DFT results

According to r2SCAN, Fr2CuAgSO3 (Cm) (remark: doubtful: the cell and its end members may not have kept one structure) has an energy of mixing ΔE_mix (reference states: Fr2CuAgO4 and Fr2CuAgS4, both in space group Amm2) of 48.46 meV/atom.